Calculated properties

With r2SCAN+rVV10, we obtain for a surface Ga atom (bonded to 3 N, and to N of the adsorbate; 0.1 Å below the adsorbate-free surface's top heavy atom) beside intact adsorbed HNMe2 on bare GaN(10-10) (coverage 1.01 per nm²) a shortest bond length Ga-N of 1.85 Å, a longest bond length Ga-N of 1.95 Å and a bond length Ga-N (to the adsorbate) of 2.05 Å.